Calculated properties

amorphous InGaZnO₄, Zn atom (bonded to 5 O; to 4 O without the defect; 3.74 Å from the defect) at an O vacancy (charge +2; the missing O was bonded to 1 In and 2 Ga; nearest metals Ga at 1.9 Å, Ga at 2.2 Å, In at 2.3 Å, Zn at 2.8 Å and Zn at 2.9 Å); LAK on r2SCAN geometries (remark: such values missed their lab check; a learned potential made the glass); QCC C_Q for Zn-67 8.1 MHz
amorphous In-Ga-Zn oxide (In:Ga:Zn = 1:3:2), Zn atom (bonded to 4 O at 1.93 to 2.02 Å), defect-free, quenched sample 7; r2SCAN (remark: such values missed their lab check; a learned potential made the glass); QCC C_Q for Zn-67 22.7 MHz; EFG asymmetry parameter η 0.52
amorphous In-Ga-Zn oxide (In:Ga:Zn = 5:1:3), Zn atom (bonded to 5 O; to 6 O without the defect; 3.60 Å from the defect) at an O vacancy (charge +2; the missing O was bonded to 4 In; nearest metals In at 2.2 Å, In at 2.4 Å, In at 2.4 Å, In at 2.4 Å and Zn at 3.6 Å); HSE06 on r2SCAN geometries (remark: such values missed their lab check; a learned potential made the glass); QCC C_Q for Zn-67 7.8 MHz
amorphous mixed oxide of indium, gallium and zinc in the atomic proportions 3:1:2, Zn atom (bonded to 5 O; to 4 O without the defect; 3.39 Å from the defect) at interstitial H (charge -1; as a hydroxyl; nearest metals Zn at 2.5 Å, Ga at 2.6 Å, Zn at 2.6 Å, Zn at 2.6 Å and In at 2.7 Å); LAK on r2SCAN geometries (remark: such values missed their lab check; a learned potential made the glass; it may ionize in a larger cell; metals trap two of the electrons, and in HSE06 such forms are almost never as stable as charge +1; includes a lasting rearrangement of the glass); QCC C_Q for Zn-67 31.1 MHz
amorphous In-Zn oxide (In:Zn = 1:1), Zn atom (bonded to 4 O; 3.94 Å from the defect) at interstitial H (charge +1; as a hydroxyl; nearest metals Zn at 2.5 Å, Zn at 2.6 Å, Zn at 2.6 Å, Zn at 2.7 Å and Zn at 2.7 Å); LAK on r2SCAN geometries (remark: such values missed their lab check; a learned potential made the glass; the structure isn't a minimum in HSE06; includes a lasting rearrangement of the glass); QCC C_Q for Zn-67 14.3 MHz
non-crystalline In-Zn oxide of metal composition In:Zn = 1:3, Zn atom (bonded to 4 O at 1.93 to 2.10 Å), pristine structure from quench run 4; LAK on r2SCAN geometries (remark: such values missed their lab check; a learned potential made the glass); QCC C_Q for Zn-67 -21.4 MHz
amorphous In-Ga-Zn oxide (In:Ga:Zn = 1:1:2), Zn atom (bonded to 4 O at 1.90 to 2.05 Å), defect-free, quenched sample 3; r2SCAN (remark: such values missed their lab check; a learned potential made the glass); QCC C_Q for Zn-67 -18.5 MHz; EFG asymmetry parameter η 0.71
amorphous mixed oxide of indium, gallium and zinc in the atomic proportions 2:1:2, Zn atom (bonded to 4 O; 3.52 Å from the defect) at an O vacancy (charge +2; the missing O was bonded to 2 In, 1 Ga and 1 Zn; nearest metals Zn at 1.9 Å, Ga at 2.0 Å, In at 2.4 Å, In at 2.6 Å and Ga at 3.3 Å); LAK on r2SCAN geometries (remark: such values missed their lab check; a learned potential made the glass); QCC C_Q for Zn-67 33.9 MHz
non-crystalline Ga-Zn oxide of metal composition Ga:Zn = 5:1, Zn atom (bonded to 4 O at 1.88 to 2.01 Å), pristine structure from quench run 1; r2SCAN with semicore states (remark: such values missed their lab check; a learned potential made the glass; the sign means little, as η is near 1); QCC C_Q for Zn-67 -29.3 MHz
amorphous In-Ga-Zn oxide (In:Ga:Zn = 1:1:4), Zn atom (bonded to 5 O; 3.75 Å from the defect) at an O vacancy holding two H (charge +2; as one H on metal and a hydroxyl; the missing O was bonded to 2 Ga and 1 Zn; nearest metals Ga at 1.8 Å, Zn at 1.9 Å, Ga at 2.0 Å, Ga at 3.2 Å and Ga at 3.4 Å); r2SCAN (remark: such values missed their lab check; a learned potential made the glass); QCC C_Q for Zn-67 15.6 MHz; EFG asymmetry parameter η 0.41
amorphous mixed oxide of indium, gallium and zinc in the atomic proportions 4:1:1, Zn atom (bonded to 4 O; 3.74 Å from the defect) at an O vacancy (charge 0; the missing O was bonded to 1 In, 1 Ga and 2 Zn; nearest metals Ga at 1.6 Å, In at 1.7 Å, Zn at 2.4 Å, Zn at 2.5 Å and Zn at 3.5 Å); r2SCAN (remark: such values missed their lab check; a learned potential made the glass); QCC C_Q for Zn-67 28.4 MHz; EFG asymmetry parameter η 0.61
amorphous In-Ga-Zn oxide (In:Ga:Zn = 2:1:1), Zn atom (bonded to 4 O; 3.74 Å from the defect) at an O vacancy holding two H (charge +2; as one H on metal and a hydroxyl; the missing O was bonded to 1 In, 1 Ga and 1 Zn; nearest metals Ga at 1.8 Å, Zn at 2.1 Å, In at 2.1 Å, Ga at 3.0 Å and Zn at 3.6 Å); LAK on r2SCAN geometries (remark: such values missed their lab check; a learned potential made the glass; includes a lasting rearrangement of the glass); QCC C_Q for Zn-67 26.5 MHz
amorphous Ga-Zn oxide (Ga:Zn = 1:2), Zn atom (bonded to 4 O; 3.60 Å from the defect) at an O vacancy holding one H (charge -1; as H on metal; the missing O was bonded to 1 Ga and 3 Zn; nearest metals Zn at 1.5 Å, Zn at 1.6 Å, Zn at 1.8 Å, Zn at 2.0 Å and Zn at 3.3 Å); LAK on r2SCAN geometries (remark: such values missed their lab check; a learned potential made the glass; metals trap two of the electrons, and in HSE06 such forms are almost never as stable as charge +1); QCC C_Q for Zn-67 -22.4 MHz
non-crystalline Ga-Zn oxide of metal composition Ga:Zn = 1:5, Zn atom (bonded to 4 O; 2.61 Å from the defect) at interstitial H (charge +1; as a hydroxyl; nearest metals Zn at 2.4 Å, Zn at 2.6 Å, Zn at 2.6 Å, Zn at 2.6 Å and Zn at 2.7 Å); LAK on r2SCAN geometries (remark: such values missed their lab check; a learned potential made the glass); QCC C_Q for Zn-67 21.3 MHz
amorphous mixed oxide of indium, gallium and zinc in the atomic proportions 5:1:6, Zn atom (bonded to 4 O; 2.25 Å from the defect) at an O vacancy (charge +2; the missing O was bonded to 2 In and 2 Zn; nearest metals In at 2.2 Å, Zn at 2.2 Å, Zn at 2.2 Å, In at 2.3 Å and Zn at 3.6 Å); r2SCAN (remark: such values missed their lab check; a learned potential made the glass; includes a lasting rearrangement of the glass); QCC C_Q for Zn-67 21.1 MHz; EFG asymmetry parameter η 0.61
amorphous mixed oxide of indium, gallium and zinc in the atomic proportions 1:2:1, Zn atom (bonded to 4 O at 1.87 to 2.15 Å), pristine structure from quench run 4; HSE06 on r2SCAN geometries (remark: such values missed their lab check; a learned potential made the glass); QCC C_Q for Zn-67 -39.5 MHz